Simulation summary

Q: What does r2SCAN give for tetragonal MnPt5Zn4 (P4/mmm, no. 123) (remark: metallic, and in good metals electrons carry most of the heat)?
A: The bulk over shear modulus is 2.58, the longitudinal sound speed is 4.42 km/s, the transverse sound speed is 2.23 km/s, the mean sound speed is 2.50 km/s, the Debye temperature is 307 K and the minimum lattice thermal conductivity is 0.84 W/(m K).

Q: What does r2SCAN+rVV10 give for Ag3IBr2 (Imm2)?
A: The mean Bader charge (Ag) is 0.43 e, the mean Bader charge (I) is -0.32 e and the mean Bader charge (Br) is -0.49 e.

Q: What does r2SCAN+U give for rhombohedral Zn2CoWO6 (R3, no. 146)?
A: The bulk over shear modulus is 2.47, the longitudinal sound speed is 5.90 km/s, the transverse sound speed is 3.02 km/s, the mean sound speed is 3.39 km/s, the Debye temperature is 457 K and the minimum lattice thermal conductivity is 1.4 W/(m K).

Q: What does r2SCAN give for rhombohedral RbCrS2 (R-3m, no. 166)?
A: The effective density of valence states at 300 K is 2.6e+20 per cm³, the distance to the next valence band of its spin is 0.01 eV and the distance to the valence top of the other spin is 0.21 eV.

Q: What does r2SCAN give for tetragonal Pr2MgNi2 (P4/mbm, no. 127)?
A: The absorption of a small sphere in water (400 to 700 nm) is 16 μm²/μm³ and the absorption of a small sphere in water (700 to 1350 nm) is 4.5 μm²/μm³.

Task: estimate the r2SCAN+rVV10 result for PtSn(NH3)4Cl6 (Cmce).
Answer: electrons per atom (filled shells, Pt 5d) 8.6, band centre from the valence band top (filled shells, Pt 5d) -0.99 eV, electrons per atom (filled shells, Sn 5s) 1.1, band centre from the valence band top (filled shells, Sn 5s) -8.82 eV, electrons per atom (filled shells, Sn 5p) 1.1 and band centre from the valence band top (filled shells, Sn 5p) -4.12 eV

Q: What does r2SCAN give for Pd4Sn3 (I4/mmm)?
A: The mean Bader basin volume (Pd) is 17.9 Å³ and the mean Bader basin volume (Sn) is 17.9 Å³.

Q: What does r2SCAN give for orthorhombic Zr3RhPd2 (Cmmm, no. 65)?
A: The bulk modulus is 152 GPa.

Task: estimate the r2SCAN result for HfMoAl (Pnma).
Answer: mean Bader charge (Hf) 1.20 e, mean Bader charge (Mo) -1.01 e and mean Bader charge (Al) -0.20 e

Q: What does r2SCAN give for orthorhombic Ti3Cu4Si4 (Immm, no. 71)?
A: The mean Bader basin volume (Ti) is 10.6 Å³, the mean Bader basin volume (Cu) is 13.0 Å³ and the mean Bader basin volume (Si) is 16.3 Å³.

Q: What does r2SCAN give for tetragonal Ti2MnCo (P4/mmm, no. 123)?
A: The resistivity times mean free path along worst axis is 16.1 ×10⁻¹⁶ Ω m² and the spin polarisation of current is 12 %.

Q: What does r2SCAN give for orthorhombic ZnAs (zinc monoarsenide) (Imm2, no. 44)?
A: The absorption of a small sphere in water (400 to 700 nm) is 16 μm²/μm³ and the absorption of a small sphere in water (700 to 1350 nm) is 4.5 μm²/μm³.

Task: estimate the r2SCAN result for tetragonal RuRh2In4 (I4/mmm, no. 139).
Answer: mean Bader charge (Ru) -0.68 e, mean Bader charge (Rh) -0.76 e and mean Bader charge (In) 0.55 e

Task: estimate the r2SCAN+rVV10 result for trigonal Rb3I2Cl (P-3m1, no. 164).
Answer: electron density of states mass 0.37 m_e, effective density of conduction states at 300 K 5.7e+18 per cm³, distance to the next conduction band 1.30 eV, hole mass 3.2 m_e, hole density of states mass 4.9 m_e and effective density of valence states at 300 K 2.8e+20 per cm³

Task: estimate the r2SCAN result for tetragonal HfRuGa5 (P4/mmm, no. 123).
Answer: electrons per atom (filled shells, Ga 4p) 2.0 and band centre from the Fermi level (filled shells, Ga 4p) -4.14 eV

Task: estimate the r2SCAN result for Co3InSnS2 (R-3m).
Answer: distance to the next valence band 0.51 eV

Task: estimate the HSE06 result for cubic Li3NbS4 (I-43m, no. 217).
Answer: calculated band gap 2.27 eV

Task: estimate the r2SCAN result for monoclinic Hf2CuAs (P21/m, no. 11).
Answer: elastic constant (C46) 17.2 GPa

Q: What does r2SCAN+rVV10 shifted to the HSE06 gap give for monoclinic KTmCl4 (C2/c, no. 15)?
A: The refractive index at 589 nm (at 5° from c) is 1.64, the refractive index at 589 nm (nearly perpendicular to the bc plane) is 1.65 and the refractive index at 589 nm (along b) is 1.66.

Task: estimate the r2SCAN shifted to the HSE06 gap result for triclinic CaAuF6 (P-1, no. 2).
Answer: refractive index at long wavelengths 1.89, electronic permittivity 3.57, refractive index at 589 nm 2.24, birefringence at long wavelengths 0.565, birefringence at 589 nm 1.301 and onset of direct absorption at 1 per μm 2.52 eV

Q: What does r2SCAN give for cubic Y4ZnSb (F-43m, no. 216)?
A: The electrons per atom (filled shells, Sb 5p) is 3.8 and the band centre from the Fermi level (filled shells, Sb 5p) is -3.09 eV.

Task: estimate the r2SCAN+U result for monoclinic V2OF5 (Pc, no. 7).
Answer: electron density of states mass 5.1 m_e, effective density of conduction states at 300 K 2.9e+20 per cm³, distance to the next conduction band of its spin 0.08 eV, distance to the conduction bottom of the other spin 1.11 eV, hole mass 7.5 m_e and hole density of states mass 8.2 m_e

Task: estimate the r2SCAN+rVV10 result for orthorhombic BaZnMnTe3 (Cmcm, no. 63).
Answer: shear modulus 18.4 GPa, Young's modulus 47.2 GPa, Poisson ratio 0.29, density 5.92 g/cm³, hydrostatic bulk modulus 36.1 GPa and universal anisotropy index 0.83

Q: What does r2SCAN give for hexagonal BaLaPd8B2 (P6/mmm, no. 191)?
A: The shear modulus is 50.0 GPa, the Young's modulus is 132 GPa, the Poisson ratio is 0.32, the density is 9.38 g/cm³, the hydrostatic bulk modulus is 125 GPa and the universal anisotropy index is 0.24.